- V2CuNa2O8 [P21]: r2SCAN+U B_0 35 GPa
- (001)-oriented Ta4LiKTe3 surface [P4/mmm]: DFT (r2SCAN) (remark: on the Te side of (001), next to Ta and Te) r2SCAN E_act for surface dissociation of H2 (gas-phase initial state) 2.24 eV, H2 dissociated-state energy with the fragments next to each other (r2SCAN meta-GGA) 1.90 eV, r2SCAN transition-state energy for H2 dissociation 2.24 eV
- WCrSiO8 [C2221]: hybrid DFT (HSE06) calculated minimum direct band gap 2.74 eV, calculated E_g (with SOC) 2.61 eV
- WPbBa2O6 [C2/m]: HSEsol volume 16 Å3/atom
- NaMo2P3O12 [C2]: r2SCAN+U magnetization M 0.0 μB per atom
- Mn15O16 [Pmm2]: r2SCAN+U volume 11 Å3/atom
- W5B2C3 [P-6m2]: DFT (r2SCAN) magnetization M 0.0 μB per atom
- Zr6GeSi [Amm2]: DFT (r2SCAN) volume 21 Å3/atom
- IrPrH6 [R-3m]: DFT (r2SCAN) volume 9 Å3/atom
- Hf8Ba7KN16 [P4mm]: DFT (r2SCAN) heat of formation -1.5 eV per atom
- B17PN18 [P3m1]: DD-RSH-CAM calculated electronic band gap 5.2 eV
- Ga3Co12Sc2Y [P6/mmm]: DFT (r2SCAN) volume 14 Å3/atom